DFT results

According to PBEsol, PbAl₂SrO₆ [P4/mmm] has a density of states N(E) averaged over approximately E_F ± 0.2 eV of 0.680 states/eV per atom.
According to MS2, MnWB₈ [P2/m] has a density of states N(E) averaged over approximately E_F ± 0.2 eV of 0.098 states/eV per atom, a spin polarization P close to the Fermi level of 7.46 % and a highest spin moment of any atom of 0.631 μB.
According to PBE, Ta2NbN3 [P-6m2] (+0.8% uniaxial strain along [1-100]) has a density of states N(E) averaged over approximately E_F ± 0.2 eV of 0.053 states/eV per atom, a strain energy E_s of 1.232 meV/atom and a uniaxial stress (+ tensile, − compressive) of 4.215 GPa.
At the r²SCAN level, Hf2TiMoC4 [C2/m] shows a density of states N(E) averaged over approximately E_F ± 0.2 eV of 0.334 states/eV per atom.
According to PBE, CoNi3Ge2Si2 [Pm] (-0.8% biaxial strain in the (010) plane) has a density of states N(E) averaged over approximately E_F ± 0.2 eV of 0.304 states/eV per atom, a strain energy E_s of 0.491 meV/atom and a mean biaxial stress (tension positive) of -0.854 GPa.
According to WC, MoWTaTi [Cmm2] ((010) biaxial strain, ε = +1.6%) has a density of states N(E) averaged over approximately E_F ± 0.2 eV of 1.105 states/eV per atom, a strain energy E_s of 6.897 meV/atom and a mean biaxial stress (tension positive) of 4.446 GPa.
According to PW91, Sn5Ge3 [P-43m] has a density of states N(E) averaged over approximately E_F ± 0.2 eV of 0.048 states/eV per atom.
According to vdW-DF-C09, VLaNaO₄ [I4mm] (sheared by +1.8% between the [001] and [100] axes) has a density of states N(E) averaged over approximately E_F ± 0.2 eV of 0.494 states/eV per atom, a spin polarization P close to the Fermi level of 86.34 % and a highest spin moment of any atom of 0.662 μB.